DFT results

HSE06 predicts that Ca3SnTe4 [R-3m, No. 166] has a calculated smallest valence-to-conduction band separation at the same k-point of 1.92 eV, a ρ_calc of 4.77 g/cm3 and a decomposition energy (negative if stable) of 24 meV per atom.